Calculated properties

SnPdY (#62), r2SCAN-optimized geometry with lattice parameters b < a < c
functional: r2SCAN with spin–orbit coupling + Boltzmann transport with a constant relaxation time
remark: the same calculation in r2SCAN missed its lab check on Hall coefficients for a constant mean free path; a component's sign depends on the scattering that is assumed
ordinary R_H at 295 K (H ∥ a, low-field limit, negative if electron-like): 8.71 ×10⁻¹⁰ m³/C
low-field Hall coefficient R_0 for H ∥ b at T = 295 K: 0.751 ×10⁻¹⁰ m³/C
R_H (ordinary, B → 0, B ∥ c, T = 295 K, negative if electron-like): 3.47 ×10⁻¹⁰ m³/C
orientationally averaged weak-field ordinary Hall coefficient at 295 K: 4.31 ×10⁻¹⁰ m³/C

SnPtSr (#62), r2SCAN-optimized geometry with lattice parameters b < a < c
functional: HSE06 + Boltzmann transport with a constant mean free path
remark: the same calculation in r2SCAN missed its lab check; the mean Hall coefficient's sign depends on the scattering that is assumed
ordinary R_H at 295 K (H ∥ a, low-field limit, negative if electron-like): 1.65 ×10⁻¹⁰ m³/C
low-field Hall coefficient R_0 for H ∥ b at T = 295 K: -2.58 ×10⁻¹⁰ m³/C
R_H (ordinary, B → 0, B ∥ c, T = 295 K, negative if electron-like): -0.334 ×10⁻¹⁰ m³/C
orientationally averaged weak-field ordinary Hall coefficient at 295 K: -0.420 ×10⁻¹⁰ m³/C

TaMoN (P4/nmm), r2SCAN structure
functional: PBEsol + Boltzmann transport with a constant relaxation time
remark: the same calculation in r2SCAN missed its lab check on Hall coefficients for a constant mean free path; the lattice has imaginary phonons at 295 K in one or more functionals; so anisotropic that a polycrystal's value can lie far from the mean
ordinary R_H at 295 K (H ∥ a, low-field limit, negative if electron-like): -1.01 ×10⁻¹⁰ m³/C
R_H (ordinary, B → 0, B ∥ c, T = 295 K, negative if electron-like): -1.21 ×10⁻¹⁰ m³/C
orientationally averaged weak-field ordinary Hall coefficient at 295 K: -1.08 ×10⁻¹⁰ m³/C

AlCu3 (#59), r2SCAN-relaxed structure, a < c < b
functional: r2SCAN + Boltzmann transport with a constant relaxation time
remark: this method missed its lab check on Hall coefficients for a constant mean free path
ordinary R_H at 295 K (H ∥ a, low-field limit, negative if electron-like): 1.43 ×10⁻¹⁰ m³/C
low-field Hall coefficient R_0 for H ∥ b at T = 295 K: 0.087 ×10⁻¹⁰ m³/C
R_H (ordinary, B → 0, B ∥ c, T = 295 K, negative if electron-like): 0.204 ×10⁻¹⁰ m³/C
orientationally averaged weak-field ordinary Hall coefficient at 295 K: 0.575 ×10⁻¹⁰ m³/C

theta-TaN (P-6m2), r2SCAN structure
functional: PBEsol + Boltzmann transport with a constant mean free path
remark: the same calculation in r2SCAN missed its lab check; its Fermi surface is small, so slight doping could change this greatly
ordinary R_H at 295 K (H ∥ a, low-field limit, negative if electron-like): 125 ×10⁻¹⁰ m³/C
R_H (ordinary, B → 0, B ∥ c, T = 295 K, negative if electron-like): 77.4 ×10⁻¹⁰ m³/C
orientationally averaged weak-field ordinary Hall coefficient at 295 K: 109 ×10⁻¹⁰ m³/C

GaCu2Sr (#166), r2SCAN-optimized geometry
functional: LAK + Boltzmann transport with a constant relaxation time
remark: the same calculation in r2SCAN missed its lab check on Hall coefficients for a constant mean free path; the mean Hall coefficient's sign depends on the scattering that is assumed; so anisotropic that a polycrystal's value can lie far from the mean
ordinary R_H at 295 K (H ∥ a, low-field limit, negative if electron-like): -0.009 ×10⁻¹⁰ m³/C
R_H (ordinary, B → 0, B ∥ c, T = 295 K, negative if electron-like): 1.54 ×10⁻¹⁰ m³/C
orientationally averaged weak-field ordinary Hall coefficient at 295 K: 0.508 ×10⁻¹⁰ m³/C

ZnZr5Sb3 (#193), r2SCAN-optimized geometry
functional: PBEsol + Boltzmann transport with a constant mean free path
remark: the same calculation in r2SCAN missed its lab check
ordinary R_H at 295 K (H ∥ a, low-field limit, negative if electron-like): 5.43 ×10⁻¹⁰ m³/C
R_H (ordinary, B → 0, B ∥ c, T = 295 K, negative if electron-like): -18.0 ×10⁻¹⁰ m³/C
orientationally averaged weak-field ordinary Hall coefficient at 295 K: -2.38 ×10⁻¹⁰ m³/C

Al12Re (#204), r2SCAN-optimized geometry
functional: r2SCAN + Boltzmann transport with a constant mean free path
remark: this method missed its lab check
weak-field ordinary Hall coefficient at 295 K: 9.25 ×10⁻¹⁰ m³/C

Ga4Cr (#229), r2SCAN-optimized geometry
functional: PBEsol + Boltzmann transport with a constant relaxation time
remark: the same calculation in r2SCAN missed its lab check on Hall coefficients for a constant mean free path; the mean Hall coefficient's sign depends on the scattering that is assumed; may not be converged
weak-field ordinary Hall coefficient at 295 K: -11.0 ×10⁻¹⁰ m³/C

Nb4N5 (#87), r2SCAN-optimized geometry
functional: r2SCAN + Boltzmann transport with a constant relaxation time
remark: this method missed its lab check on Hall coefficients for a constant mean free path; so anisotropic that a polycrystal's value can lie far from the mean
ordinary R_H at 295 K (H ∥ a, low-field limit, negative if electron-like): -1.41 ×10⁻¹⁰ m³/C
R_H (ordinary, B → 0, B ∥ c, T = 295 K, negative if electron-like): -6.45 ×10⁻¹⁰ m³/C
orientationally averaged weak-field ordinary Hall coefficient at 295 K: -3.09 ×10⁻¹⁰ m³/C

TaMo2B2 (P4/mbm), r2SCAN structure
functional: r2SCAN + Boltzmann transport with a constant mean free path
remark: this method missed its lab check
ordinary R_H at 295 K (H ∥ a, low-field limit, negative if electron-like): -1.89 ×10⁻¹⁰ m³/C
R_H (ordinary, B → 0, B ∥ c, T = 295 K, negative if electron-like): -2.12 ×10⁻¹⁰ m³/C
orientationally averaged weak-field ordinary Hall coefficient at 295 K: -1.97 ×10⁻¹⁰ m³/C

Al2Ni6Y3 (#229), r2SCAN-optimized geometry
functional: PBEsol + Boltzmann transport with a constant mean free path
remark: the same calculation in r2SCAN missed its lab check; the mean Hall coefficient's sign depends on the scattering that is assumed
weak-field ordinary Hall coefficient at 295 K: 4.06 ×10⁻¹⁰ m³/C